Task: estimate the r2SCAN result for an O atom (bonded to 2 In and 1 Ga; 3.40 Å from the defect) at an O vacancy (charge 0; the missing O was bonded to 2 In and 1 Zn; nearest metals Zn at 1.6 Å, In at 1.9 Å, In at 2.5 Å, Ga at 3.0 Å and Ga at 3.5 Å) in low-density a-InGaZnO4 (ρ = 4.75 g/cm³) (remark: such values missed their lab check; a learned potential made the glass).
Answer: electric quadrupole coupling constant C_Q of the O-17 nucleus -5.06 MHz and EFG asymmetry parameter η 0.89